Task: estimate the DFT-HSE06 result for F<sub>7</sub>RbSc<sub>2</sub> (Cmmm).
Answer: calculated E<sub>g</sub> (direct) 8.315 eV

Task: estimate the DFT-PBEsol result for In<sub>2</sub>La<sub>2</sub>N<sub>7</sub>Sc<sub>3</sub> (R3m) (fixed Y<sub>2</sub>Sc<sub>3</sub>In<sub>2</sub>N<sub>7</sub> cell).
Answer: calculated E<sub>g</sub> (direct) 0.712 eV

Q: What does HSE06+D3(BJ) give for Nb<sub>3</sub>O<sub>10</sub>V (Pm)?
A: The calculated E<sub>g</sub> (direct) is 3.206 eV.

Measurements on CdP4 (P21/c) find a band gap of 1.15 eV (monoclinic, polycrystal, thermal gap from electrical measurements, resistivity and Hall constant).
Task: estimate the DFT-PBEsol result for CdP4 (P21/c).
Answer: calculated E<sub>g</sub> (direct) 0.351 eV

Q: What does HISS+SOC give for Cd<sub>2</sub>S<sub>3</sub>TeZn<sub>2</sub> (R3m)?
A: The calculated E<sub>g</sub> (direct) is 0.519 eV and the hole eff. mass (directional harmonic avg.) is 0.271 m₀.

In the lab, SZn (2H, P63mc) at ambient pressure shows a band gap of 3.91 eV (2 K, gap at Gamma).
Task: estimate the TASK result for wurtzite SZn (P6<sub>3</sub>mc) (at p = 2 GPa).
Answer: calculated E<sub>g</sub> (direct) 4.037 eV

Task: estimate the GLLB-SC result for As<sub>2</sub>Ca<sub>2</sub>Sr (P-3m1) (fixed SrCa<sub>2</sub>P<sub>2</sub> cell).
Answer: calculated E<sub>g</sub> (direct) 3.491 eV

When unstrained O2Ti (anatase, I41/amd) is measured, the smallest direct gap is 3.5 eV.
Task: estimate the PBEsol+U result for alpha-PbO2-type O<sub>2</sub>Ti (+2.4% strain along the [010] axis, no transverse cell relaxation).
Answer: calculated E<sub>g</sub> (direct) 2.663 eV